Calculated properties

- NaAmSe2 [R-3m]: r²SCAN+rVV10 N(EF) with SOC 0.63 per eV per atom
- intermetallic Zr7Co2Pt2 [Imm2, no. 44]: DFT-r2SCAN N(EF) with SOC 0.97 per eV per atom, cohesive energy per atom with spin-orbit coupling (SOC) 5.80 eV atom⁻¹
- MnAsTe [P21/c, no. 14]: DFT-r2SCAN N(EF) with SOC 0.22 per eV per atom
- Sb2Se [Cmm2, no. 35]: r²SCAN+rVV10 N(EF) with SOC 0.35 per eV per atom
- K7AuH5 (potassium gold hydride) [Cmcm, no. 63]: r²SCAN+rVV10 N(EF) with SOC 0.30 per eV per atom
- CaIrIn6 [P4/mmm]: DFT-r2SCAN N(EF) with SOC 0.38 per eV per atom
- LaIr2Si (lanthanum iridium silicide) [I41/amd, no. 141]: DFT-r2SCAN N(EF) with SOC 0.36 per eV per atom, cohesive energy per atom with spin-orbit coupling (SOC) 6.37 eV atom⁻¹
- intermetallic La2Au4InAl3 [P-4m2, no. 115]: DFT-r2SCAN N(EF) with SOC 0.53 per eV per atom
- intermetallic HfZr3Rh2 [P4mm, no. 99]: DFT-r2SCAN N(EF) with SOC 0.70 per eV per atom, cohesive energy per atom with spin-orbit coupling (SOC) 6.16 eV atom⁻¹
- intermetallic HfZn2 [P63/mmc, no. 194]: DFT-r2SCAN N(EF) with SOC 0.22 per eV per atom, cohesive energy per atom with spin-orbit coupling (SOC) 3.27 eV atom⁻¹
- Na2Cr2PaS6 (sodium chromium protactinium sulfide) [C2/m, no. 12]: DFT-r2SCAN N(EF) with SOC 0.40 per eV per atom
- BaHfSe3 [C2221]: r²SCAN+rVV10 N(EF) with SOC 0.017 per eV per atom
- Sr2MnPaS6 (strontium manganese protactinium sulfide) [P21/c, no. 14]: DFT-r2SCAN N(EF) with SOC 0.08 per eV per atom
- intermetallic Sc5Sn2Bi [I4/mcm, no. 140]: DFT-r2SCAN N(EF) with SOC 0.78 per eV per atom
- intermetallic CaPd7Au4 [P-1, no. 2]: DFT-r2SCAN N(EF) with SOC 0.39 per eV per atom
- ScInSn2 [P4/mmm]: DFT-r2SCAN N(EF) with SOC 0.45 per eV per atom